First-principles data

formula, space group, theory, result
orthorhombic AgMnVO5, "Pbam, orthorhombic", r2SCAN+U, highest magnetic moment on any atom 2.63 μB; spontaneous magnetization 0.00 T; energy by which FM order is favored over the best competing order -8 meV per magnetic atom
rhombohedral ScSnS3, "R-3, rhombohedral", HSE06, calculated bandgap energy 1.19 eV
Al2B3, R-3m, LDA, atomic volume 9.1 A^3/atom
rhombohedral Ba3Sc4O9(01-12), "R-3, rhombohedral", r2SCAN, surface energy σ 0.93 J/m²